Computed values

At the GGA-PBEsol level, atomic site-swapping disorder in vanadium trialuminide (Al3V) in I4/mmm (D022 structure, long-range order parameter 0.75, where 1 is ordered and 0 random) shows a shortest distance from V to the nearest V of 2.44 Å, a shortest distance from V to the nearest Al of 2.57 Å and a shortest distance from Al to the nearest Al of 2.59 Å.